DFT results

PBEsol predicts that Ga₂Cu₃NiHf₂ (P3m1) has a density of states within about 0.4 eV of the Fermi level of 0.442 states/eV per atom. v2-sregTM gives a neutral Pd vacancy defect (site 3 of 5) in GaPd₁₄Cr (P4/mmm) (calculated in a cell of 32 atoms) a density of states within about 0.4 eV of the Fermi level of 1.265 states/eV per atom, a spin polarisation near the Fermi level of 16.56 % and a largest spin moment on one atom of 3.146 μB. LDA predicts that Ir substituting for Hf in AlB2-type HfB2 (P6/mmm) (1 in 8) has a density of states within about 0.4 eV of the Fermi level of 0.203 states/eV per atom. PBEsol gives La4Pt2Pd6Al7Ni (C2) (close pair) a density of states within about 0.4 eV of the Fermi level of 0.707 states/eV per atom and an interaction energy of the pair (negative for attraction) of -0.062 eV. HSE06 predicts that substitutional Pt on the Sn site in SnTi₃ (Pm-3m) (11.1% Pt doping) has a density of states within about 0.4 eV of the Fermi level of 0.870 states/eV per atom. SOGGA11 gives a neutral Ag vacancy (site 2 of 3) in MgSc4Ag5 (P4/mmm) (40-atom cell) a density of states within about 0.4 eV of the Fermi level of 0.835 states/eV per atom. HSE06 gives CuCaSb (P6₃/mmc) (remark: doubtful: the average over energy may be far from the value at the Fermi level itself, and can even change the other way) a density of states within about 0.4 eV of the Fermi level of 0.079 states/eV per atom. r2SCAN+SOC gives substitutional B on the N site in InTi₃N (Cmmm) (sublattice concentration 1/6) a density of states within about 0.4 eV of the Fermi level of 0.637 states/eV per atom.